Calculated properties

Crystal & Theory & Remark & Adatom hop rate per path along the second-easiest diffusion direction at 25 °C [s⁻¹] & Adatom hop rate per path along the second-easiest diffusion direction at 100 °C [s⁻¹] & Adatom hop rate per path along the second-easiest diffusion direction at 250 °C [s⁻¹] & Adatom hop rate per path along the second-easiest diffusion direction at 400 °C [s⁻¹] \\
\hline
individual N atom on the (211) surface of Mo & transition-state theory on RPBE with r2SCAN+rVV10's prefactor & the same calculation in r2SCAN+rVV10 missed its lab check on barriers & 3.4e-05 & 0.11 & 1000 & 170000 \\
a single Zn adatom on bare GaAs(110) & transition-state theory on rev-vdW-DF2 with r2SCAN+rVV10's prefactor & the same calculation in r2SCAN+rVV10 missed its lab check on barriers & 13000 & 990000 & 1.3e+08 & 2e+09 \\
individual Ta atom on the (211) surface of W & transition-state theory on RPBE with PBEsol's prefactor & the same calculation in r2SCAN+rVV10 missed its lab check on barriers & 5.7e-39 & 8.6e-29 & 3.4e-17 & 9.3e-11 \\
individual Au atom on the (110) surface of Al & transition-state theory on RPBE with r2SCAN+rVV10's prefactor & the same calculation in r2SCAN+rVV10 missed its lab check on barriers & 0.36 & 140 & 120000 & 5.2e+06 \\
N single adatom on anatase TiO$_{2}$ (101), no adsorbates & transition-state theory on r2SCAN+rVV10 & this method missed its lab check on barriers; it may desorb before it hops & 1.9e-31 & 1.3e-22 & 1.8e-12 & 7.3e-07 \\